ordered Ag<sub>2</sub>HgGeTe<sub>0.5</sub>S<sub>1.5</sub>Se<sub>2</sub> (No. 1) | GGA-PBEsol | V/N 25.0 Å³ per atom
zinc-blende InP (F-43m) | r²SCAN | polycrystalline longitudinal sound velocity 4.940 km/s | transverse elastic wave velocity in the polycrystal 2.717 km/s | Θ<sub>D</sub> (elastic) 305.4 K [experimental value: longitudinal speed of sound = 4.99 km/s, transverse speed of sound = 3.1 km/s, Debye temperature = 420 K]
RbMnVCl<sub>6</sub> (No. 149), (11-20) slab, film thickness 9.5 Å | LDA | DOS within ~0.2 eV of E<sub>F</sub> 0.480 states/eV per atom | spin polarisation in the vicinity of the Fermi level 100 % | largest single-site spin moment (m<sub>max</sub>) 4.341 Bohr magnetons
magnesium telluride (MgTe) (No. 136), (100) slab, film thickness 15.5 Å | GGA-PBEsol | surface energy 0.22 J m⁻²